1. rhombohedral Al1 As1 Ga1 Sb1(11$\bar{2}$0) surface in R3m, 8.3 Å film: PBEsol ionisation energy 4.92 eV
2. cubic magnesium copper oxide (Mg$_3$CuO$_4$) in Pm$\bar{3}$m, neutral Cu monovacancy (VCu), 32-atom cell: LDA density of electronic states g(E) within roughly 0.4 eV on either side of the Fermi level 0.154 states/eV per atom
3. rhombohedral C3 N1 Zr4 in R$\bar{3}$m: PBE V/N 12.9 Å^3/atom
4. orthorhombic MgPb intermetallic in Pmma, (100) face, 8.0 Å film: r2SCAN+rVV10 E$_{vac}$ − E$_F$ 3.79 eV
5. Ni1 P1 S2 Se1, isolated sheet: PBE (remark: not the ground state) ionisation energy 5.11 eV
6. rhombohedral As1 Cd2 Cl1(11$\bar{2}$0) surface in R3m, 4.4 Å film: PBEsol average nearest-neighbor distance 2.520 Å, geometric slab thickness excluding atomic radii 3.309 Å, min. internuclear distance 2.503 Å
7. hexagonal tungsten titanium carbide (WTiC$_2$) in P$\bar{6}$m2, (11$\bar{2}$0) face, 3.6 Å film: PBEsol average nearest-neighbor distance 2.025 Å, geometric slab thickness excluding atomic radii 2.919 Å, min. internuclear distance 1.930 Å
8. monoclinic As3 Ge2 Mg2 P1 in C2: SevenNet-0 (machine-learned potential) aggregate shear-wave velocity V$_S$ 2.061 km/s, elastic Debye temperature θ$_D$ 237.1 K
9. monoclinic palladium cadmium oxide (PdCdO$_3$) in Cc: PBEsol (remark: doubtful) formation enthalpy -0.48 eV per atom
10. Bi1 Sb2 Sc1 Se3 Te3, Pb-on-Sb substitution (PbSb) (next to 2 Se and 4 Te) in a sheet, 1 in 4: PBE lattice constant a 4.153 Å, lattice parameter b 7.313 Å, vertical distance between the top and bottom atoms 7.325 Å, mean dopant–neighbour distance over the 6 closest atoms 3.144 Å, change in the in-plane area per atom 0.519 %
11. NiAs-type CrTe(10$\bar{1}$0) surface, 10.5 Å film: PBEsol γ$_{surf}$ 0.60 J m-2
12. CSi3 in R3m, (11-20) surface, 6.6 Å film: PET-OMat-S (machine-learned potential) γ$_{surf}$ 0.91 J m-2